DFT results

Formula  Space group  Case  Method  Remark  Result
TiSn3O8  Immm  -4.5% uniaxial strain along [100]  GGA-PBE  without LO-TO splitting  highest optical phonon frequency at Γ 730 cm-1
TaCoAl  Cmmm  -  GGA-PBEsol  -  volume 13.9 A^3/atom